Formula; Symmetry; Case; Functional; Remark; out-of-plane displacement Δz from the bulk site (positive outward) [Å]; in-plane shift Δr_∥ from the bulk lattice site [Å]; Partial charge from Bader analysis [e]; Minimum O-Si distance [Å]
silicon(IV) oxide; P3121, No. 152; (0001) face, α-quartz structure, 16.2 Å slab, relaxed in the 1×1 cell, cut between atomic planes 0.54 Å apart, with O outermost on both sides, for the O atom 0.25 Å below the outermost atom; r2SCAN; "the slab may have begun to change phase, so it may depend on the thickness; the clean faces are a reconstruction, which may need heat to form; may depend on the slab's thickness"; 0.03; 1.21; -1.62; 1.605